First-principles data

PET-MAD-S 1.6 (machine-learned potential) predicts that BeAg2HfS4 (space group I-42m, #121) has a stiffness matrix element C44 of 11.40 GPa, a ν (Hill average) of 0.404, a vL (polycrystal) of 4.019 km/s, an aggregate shear-wave velocity VS of 1.617 km/s and a Debye temperature from elastic wave velocities of 197.1 K.
PET-OMat-S (machine-learned potential) gives Y2CoAgO6 (space group R-3, #148) a stiffness matrix element C44 of 15.80 GPa, a ν (Hill average) of 0.386, a vL (polycrystal) of 4.699 km/s, an aggregate shear-wave velocity VS of 2.022 km/s and a Debye temperature from elastic wave velocities of 296.1 K.